Computed values

## InAl3P4 [#215], Ru-for-In substitution, ordered alloy, under the most favorable growth conditions for the defect, Δμ_Ru = -0.72 eV and Δμ_In = -0.09 eV relative to the elemental phases
r2SCAN with HSE06 band edges results
remark: not checked against measurements
formation energy with Fermi level at valence band top (charge +3): 2.34 eV
formation energy with Fermi level at valence band top (charge +2): 1.72 eV
formation energy with Fermi level at valence band top (charge +1): 1.42 eV
formation energy with Fermi level at valence band top (charge 0): 2.62 eV
formation energy with Fermi level at valence band top (charge -1): 4.44 eV
formation energy with Fermi level at valence band top (charge -2): 6.70 eV